DFT results

compound & system & method & remark & result \\
\hline
low-density a-InGaZnO$_{4}$ model with ρ = 5.24 g·cm⁻³ & O atom (bonded to 2 In and 2 Zn at 1.90 to 2.23 Å), defect-free, melt-quenched sample 5 & r2SCAN with semicore states & such values missed their lab check; a learned potential made the glass & ¹⁷O QCC (C_Q) 4.23 MHz \\
B$_{2}$H$_{6}$/α-quartz SiO$_{2}$(0001), geminal silanol density 9.7 nm⁻² & adsorbed as the whole molecule, 0.70 per square nanometre & rev-vdW-DF2//r2SCAN+rVV10 & the same calculation in r2SCAN+rVV10 missed its lab check & energy of adsorption, negative when adsorption is favorable -0.21 eV \\